Calculated properties

Fe8NiPt7 [P4/mmm]; DFT (r2SCAN); bulk modulus: 215 GPa